First-principles data

Q: What does r2SCAN meta-GGA give for Pbca HfO<sub>2</sub> with 12.5% La on the cation sublattice, charge-compensating vacancies on 3.12% of O sites and plane-by-plane dopant filling of adjacent cation planes perpendicular to the polar phase's b axis (stress-free, Hf28La4O62 cell) (remark: not checked against measurements)?
A: The ΔE relative to the polar Pca2_1 phase is -10.0 meV per formula unit.